Computed values

formula	symmetry	system	theory	formation enthalpy [eV]
Ti2V2C3	#12	neutral C vacancy (Vac(C)), Wyckoff position 2a at (0, 0, 0), C-rich limit	r2SCAN	2.08
orthorhombic scandium molybdate	-	neutral O vacancy (VO), under oxygen-rich conditions, 8d position at fractional coordinates 0.09, 0.08, 0.17	r2SCAN	5.27
ZnMoTeO6	#18	neutral Zn vacancy (VZn), μ_Zn at the Zn-rich limit	r2SCAN+rVV10	6.79
YNi2Si	Pnma	neutral Y vacancy, Y-rich	r2SCAN	3.43
YMgGa	#189	neutral Mg vacancy (VMg), μ_Mg at the Mg-rich limit	r2SCAN	1.66
güggenite (Cu2MgO3)	-	neutral Cu vacancy (VCu), μ_Cu at the Cu-rich limit	r2SCAN	1.96
Sc4GeTe4	C2/m	neutral Te vacancy, site 4i at 0.4 0 0.6, Te-rich	r2SCAN+rVV10	3.14
Ba4Ti11O26	#1	neutral Ba vacancy (VBa), Wyckoff position 1a at (0.49, 0.99, 1.0), Ba-rich limit	r2SCAN	9.08